First-principles data

AlMe2Cl adsorbed on Si(110) with one H on each top Si atom (molecularly adsorbed at 0.80 per nm²) was studied in rev-vdW-DF2//r2SCAN+rVV10 (remark: not checked against measurements), where its adsorption energy relative to half a free dimethylaluminium chloride molecule, [AlMe2Cl]2 equals 0.16 eV.

Within r2SCAN+rVV10, an adsorbed Mo 6-mer on O-modified Ru(0001) (2×2 adlayer, θ = 1/4, hcp threefold sites) (lowest-lying isomer found, unreacted with the support) (remark: this method missed its lab check; a larger cell may hold a lower, longer shape; rests on an intact structure that is metastable against reacting with the surface; the slab's magnetism may be an artefact) is found to have a −E_form per atom of the adsorbed cluster, relative to isolated adatoms (positive = stable) of 0.81 eV, an energy required to detach a single atom from the cluster onto the bare surface as an isolated adatom of 0.71 eV, a formation energy per atom relative to the bulk metal of 1.47 eV, an E_b/n relative to isolated gas-phase atoms (positive = bound) of 4.52 eV, a binding energy relative to separate adsorbed clusters of 4 and 2 atoms (positive if bound) of 0.88 eV and a binding energy relative to separate adsorbed clusters of 3 and 3 atoms (positive if bound) of 0.79 eV.

gaseous RuMeCl (name: chloro(methyl)ruthenium) was studied in ωB97M-V//ωB97X-D3(BJ) (remark: not checked against measurements), where its first VDE of the corresponding monoanion equals 2.23 eV.

An H atom (of a hydroxyl; nearest O at 0.968 and 2.65 Å; its O has Zn at 1.99 Å (which has 4 O), In at 2.12 Å (4 O), In at 2.54 Å (5 O)) at an O vacancy holding two H (charge +2; as one H on metal and a hydroxyl; the missing O was bonded to 1 In and 3 Zn; nearest metals Zn at 1.9 Å, In at 1.9 Å, Zn at 2.0 Å, Zn at 3.1 Å and Zn at 3.2 Å) in underdense amorphous InGaZnO4 of density 4.75 g/cm³ was studied in r²SCAN (remark: such values missed their lab check, which had only other elements; a learned potential made the glass), where its NQCC C_Q for ²H equals 0.294 MHz and its asymmetry parameter η of the electric field gradient tensor equals 0.05.

Zr at the Σ13 (320)[001] symmetric tilt grain boundary in fcc Cu (most stable site, one solute atom per 0.69 nm²) was studied in r²SCAN, where its nearest Cu neighbour distance from the Zr solute equals 2.73 angstrom, its Bader charge of the Zr solute equals 1.61 e and its Voronoi cell volume of the Zr solute equals 14.9 Å³.

the surface reaction HBr(ads) → Br(ads) + H(ads) on Al/Sc-terminated Al3Sc(111) was studied in RPBE//rev-vdW-DF2 (remark: not checked against measurements), where its energy of reaction with all species adsorbed separately equals -1.71 eV.

Within r2SCAN+rVV10, the band of the Si-O stretch of OH bonded to Si (mixed with the bend of OH bonded to Si; one mode per cell) at the reacting site after the step O-HfCl3* + H2O → O-HfCl2(OH)* + HCl (earlier: HfCl4 binds at O-H and loses Cl as HCl) on α-cristobalite SiO2(101) surface with 4.9 single silanol groups per nm² (lateral cell size 1.6 nm²) (remark: such values missed their lab check in r2SCAN+rVV10; the product may have lower forms) is found to have a harmonic vibrational frequency of 926 cm⁻¹.

Within transition-state theory on ωB97M-V//r2SCAN+rVV10, the reaction Ru(cymene)(chd) → Ru(cymene)* + chd (Ru(cymene)(chd) = (1,3-cyclohexadiene)(p-cymene)ruthenium) on non-crystalline Al2O3 with 7.2 surface OH groups per square nanometer (cell footprint 1.11 nm², gas pressure set to 10 Pa) (remark: r2SCAN+rVV10 missed its lab check on sticking probabilities; a lower path may exist; crowded by its periodic images; includes a surface proton's move; one patch of a glass that a learned potential made; the products lie above the transition state; the saddle may be that of another motion; the slab has a lower form; with estimated vibrations) is found to have a log10 of the rate constant from the adsorbed state in s⁻¹ at 250 °C of -3.8.

the solute Ge(OH)2F-OGe(OH)3 in liquid H2O (prior to attack on the bond marked by the dash) was studied in ωB97M-V/SMD//B3LYP-D4, where its Wiberg bond index of the Ge–O bond to the leaving group equals 0.77, its IAO-derived charge of the germanium center equals 1.86 e, its IAO charge on the leaving O equals -0.94 e, its HOMO eigenvalue equals -11.719 eV and its E_LUMO (possibly a diffuse state) equals 0.201 eV.

an O vacancy near the interface of amorphous Al2O3 on bixbyite In2O3(001) (0.1 Å into the bixbyite In2O3 from interface 2, total charge 0, reaction: the O vacancy + H2 → 2 H on its cations) was studied in r2SCAN + transition-state theory with a kT/h prefactor (remark: one path at one site in one model; may include a change elsewhere in the stack; more than one step, with one saddle converged; not checked against measurements), where its log10 k_f (k_f in s⁻¹, ZPE-corrected) at 125 °C equals 3.4, its log10 k_f (k_f in s⁻¹, ZPE-corrected) at 400 °C equals 7.5, its decadic logarithm of the ZPVE-corrected rate constant of the reverse reaction in s⁻¹ at 125 °C equals -7.0 and its decadic logarithm of the ZPVE-corrected rate constant of the reverse reaction in s⁻¹ at 400 °C equals 1.4.

Within r2SCAN+rVV10//rev-vdW-DF2, the elementary step CH3CCH* + * → CH2CCH* + H* on RuAl(100) with Al termination (remark: the same calculation in rev-vdW-DF2 missed its lab check) is found to have a TS energy vs. gas-phase reactant of -0.01 eV.

Within harmonic transition-state theory on rev-vdW-DF2, MoO(NH3)Cl_ads → MoOCl_ads + NH3_ads on Mo2N(001) (β phase, Mo/N surface termination) (remark: this method missed its lab check on barriers; the program warned about an electronic state) is found to have a log10 k_b (s⁻¹ per site, unit coverages) at 300 °C of 6.2.

hydroxylated bixbyite Y2O3(111) (3.1 bridging OH per nm²) with adsorbed BF3 (molecularly adsorbed at 0.52 per nm²) was studied in r2SCAN+rVV10, where its length of the shortest adsorbate-to-surface F-Y bond equals 2.39 angstrom, its length of the shortest adsorbate-to-surface B-O bond equals 1.41 angstrom and its largest change in B-F bond length on adsorption equals 0.171 angstrom.

the reaction Mo(N(CH3)2)4* + O* → Mo(CH3NCH2)(N(CH3)2)3* + OH* on Mo(110) precovered with 4.6 O per nm² (simulation cell of 1.75 nm² in the surface plane) was studied in r2SCAN+rVV10//rev-vdW-DF2 (remark: the same calculation in rev-vdW-DF2 missed its lab check on clean surfaces' barriers), where its reaction barrier referenced to the separately adsorbed reactants equals 1.35 eV.

A C atom (bonded to 3 Si at 1.79 to 1.80 Å; 0.0 Å from the defect's centre; 0.7 Å into the 4H-SiC from the interface) at a C dangling bond (backed by three Si) (charge -1; 0.7 Å into the 4H-SiC from the interface) in a stack of model of the nitrided SiO2–4H-SiC(11-20) interface was studied in HSE06 ΔSCF (remark: atoms' shifts narrowly missed their lab check; one small model of the interface), where its C 1s XPS peak shift toward higher binding energy relative to the mean line inside defect-free 4H-SiC equals -2.06 eV.

Aluminum atoms randomly occupying zirconium lattice sites in zirconium trialuminide (Al3Zr) [I4/mmm, no. 139] (tetragonal D0_23, overall defect site fraction 5.8/100, or 23% on the zirconium sublattice) was studied in PBEsol, where its rms displacement u_rms of atoms from their lattice sites equals 0.07 angstrom and its largest principal strain against the perfect crystal at equal volume (in any cell, uncertain by up to 2 points) equals 1.5 %.

the gas-phase reaction Hf(CH3O)(MeCp)2(CH3) + cyclo[NHSiH2NHSiH2] → Hf(cyclo[NSiH2NHSiH2])(CH3O)(MeCp)(CH3) + MeCpH (second reactant: a molecular model of a silazane ring of two Si; surface modeled: silicon nitride; MeCpH: 1-methylcyclopentadiene) was studied in ωB97X-D3(BJ) (remark: a structure keeps a stray imaginary mode), where its ΔS_rxn at 298 K and 1 bar equals 40.2 J/(mol K) and its vibrational zero-point term in Δ_rH equals -6.4 kJ mol⁻¹.

Within RPBE-D3//r2SCAN+rVV10, AlCl3 adsorbed on β-Si3N4(0001) with 6.0 Cl and 6.0 NH per nm² (coverage 0.67 per nm², intact) (remark: not checked against measurements; counts from the monomer, though the vapour can be largely dimers) is found to have an E_slab+ads − E_slab − E_ads,free of -0.38 eV.

Within HSE06, F on O's site next to a vacancy of O in HfO2 [Pca21] (in its lowest form at each charge) (remark: the supercell may bias an open shell's anisotropy; not checked against measurements) is found to have a ΔE_f (q = 0) at a hydrostatic volume change ΔV/V_0 = -1.5% of -18 meV, a ΔE_f (q = 0) at a hydrostatic volume change ΔV/V_0 = +1.5% of 12 meV, a formation energy at -2% (001) biaxial strain relative to the unstrained crystal, q = 0 of -55 meV, a formation energy at +2% (001) biaxial strain relative to the unstrained crystal, q = 0 of 0 meV, a change in defect formation energy at -1% strain under uniaxial stress along [100], charge state 0 of -14 meV and a change in defect formation energy at +1% strain under uniaxial stress along [100], charge state 0 of 8 meV.

alpha-WB [I41/amd] (r2SCAN structure) was studied in r2SCAN+SOC, where its a-axis ρ₀λ figure of merit in the constant-mean-free-path approximation equals 9.60 ×10⁻¹⁶ Ω m², its (ρ₀λ)_c, constant mean free path equals 14.7 ×10⁻¹⁶ Ω m² and its resistivity-mean free path product ρλ in the constant-λ approximation (from the orientationally averaged conductivity) equals 10.8 ×10⁻¹⁶ Ω m².

As_i in boron carbide (B4C) [Cm, no. 8] was studied in r2SCAN with HSE06 band edges (remark: a lower state may be missing; a further charge may be stable), where its q_min (lowest stable charge state) equals -3 e.

the polar Pca2₁ phase of HfO2 with 6.25 cat.% Gd and compensating vacancies on 1.56% of O sites (film orientation (111), biaxial strain +1%, alloy model: one Hf30Gd2O63 SQS, domain state: single, tensor axes: 1 = long axis, 3 = P direction from the fluorite reference) was studied in LDA (remark: not checked against measurements), where its second-order elastic constant C44 equals 86 GPa, its second-order elastic constant C55 equals 81 GPa and its second-order elastic constant C66 equals 119 GPa.

the reaction CHCHO* → C2H2* + O* on Ir(111) was studied in rev-vdW-DF2, where its TS C···O distance (bond cleavage) equals 2.04 angstrom, its absolute value of the transition-state imaginary frequency, frozen slab equals 361 cm⁻¹, its net atomic Bader charges summed over the adsorbate in the transition state equals -0.81 e and its ΔZPE‡ (forward) equals -0.09 eV.

Within PBEsol, Ti substitution for Si at the (113) TB of C54 TiSi2 (one antisite atom per 0.72 nm², with a the shortest axis and c the longest) (remark: not checked against measurements; the fracture surfaces are metastable) is found to have a change in interfacial cohesion per antisite atom from the Rice-Wang thermodynamic model (negative = embrittling), antisite atom staying in the site where the cleavage finds it of 0.70 eV.

the gas-phase dissociation Zn(OH)⁺ → Zn⁺ + OH was studied in ωB97M-V//ωB97X-D3(BJ) (remark: not checked against measurements), where its energy change on dissociation at 0 K equals 2.53 eV.

Within r²SCAN, Ti substituting for W at the unstable stacking fault for 1/2[11-1] slip on (112) in tungsten (W) [Im-3m, no. 229] is found to have a Bader charge on Ti at the site closest to the fault plane of 1.23 e, a nearest-neighbour distance of Ti at the site closest to the fault plane of 2.727 angstrom, a titanium Bader net charge away from the fault (bulk-like site) of 1.28 e, a shortest interatomic distance to Ti at a site far from the fault of 2.752 angstrom and a ΔV_rel at a site remote from the fault plane of -0.5 Å³.

Within PBEsol ΔSCF on r2SCAN geometries, Rh_Zr in monoclinic zirconia [P2_1/c, no. 14] (charge -1, atom: O with 1 Rh at 1.99 Å and 2 Zr at 2.05 to 2.09 Å, 2.0 Å from the defect) (remark: such values missed their lab check) is found to have a ΔE_B(O 1s) relative to the same site in the perfect lattice of 0.14 eV and an O 1s core-level binding energy shift relative to the average over O sites in the perfect crystal of -0.08 eV.

The initial uptake of MoOF4 after the inhibitor aniline (100 Pa; a layer with a one-molecule gap in each cell wherever it stays) on uncovered Mo(110) vs. NH2/NH-terminated amorphous Si3N4 (4.3 and 4.3 per nm² respectively) (precursor gas at 10 Pa) was studied in transition-state theory on optB88-vdW//r2SCAN+rVV10 (no better than guessing on published processes) (remark: r2SCAN+rVV10 missed its lab check on sticking probabilities; first steps on ideal surfaces, not a film's selectivity; one patch of a glass that a learned potential made; the slab has a lower form; this approach missed its lab check on selectivity; uptake on Mo(110) may be too high), where its log10 of the relative uptake rate on Mo(110) versus Si3N4 at 250 °C equals 0.0, its log10 of the relative uptake rate on Mo(110) versus Si3N4 at 400 °C equals 0.0 and its log10 of the relative uptake rate on Mo(110) versus Si3N4 at 550 °C equals 0.0.

an unsupported (001) nanosheet comprising 6 cationic layers of m-Hf0.5Zr0.5O2 (P21/c) (alternating Hf and Zr planes, 1 O per surface per 27 Å² cell replaced by 2 F each) was studied in r2SCAN+rVV10 (remark: the same calculation in HSE06 missed its lab check; the k-mesh can miss a band edge), where its IE from the bulk valence band edge (higher-E_vac face) equals 7.72 eV and its bulk-referenced ionization potential on the side with the lower vacuum level equals 7.65 eV.

gaseous Mg(EtCp)2 (name: bis(ethylcyclopentadienyl)magnesium) was studied in binary-encounter-Bethe (BEB) theory on Hartree-Fock orbitals with an ωB97M-V threshold (remark: not checked against measurements), where its total ionization cross section at an incident electron energy of 50 eV equals 32.6 Å², its total ionization cross section at an incident electron energy of 70 eV equals 34.3 Å², its total ionization cross section at an incident electron energy of 100 eV equals 33.2 Å², its total ionization cross section at an incident electron energy of 200 eV equals 26.0 Å², its total ionization cross section at an incident electron energy of 500 eV equals 15.1 Å² and its total ionization cross section at an incident electron energy of 1000 eV equals 9.15 Å².

Within HISS, interstitial H in amorphous In-Ga-Zn oxide (In:Ga:Zn = 1:4:1) (174-atom sample no. 3) (remark: a learned potential made the glass; not checked against measurements) is found to have an energy below the CB edge at which the formation energies of the most stable +1 site and the most stable -1 site cross (hydride only for charge -1) of 0.07 eV and an E_c − E(+1/-1), lowest-energy site for each charge state of 0.10 eV.

Within RPBE + dilute-defect thermodynamics, interstitial Sc in ScSi [Cmcm] (in an open site, not as a dumbbell, lowest such form found) (remark: not checked against measurements) is found to have an effective formation energy at 300 °C in the stoichiometric crystal of 5.58 eV, an apparent defect formation energy at 300 °C, 0.2 at.% excess Sc of 3.64 eV and an apparent defect formation energy at 300 °C, 0.2 at.% excess Si of 6.90 eV.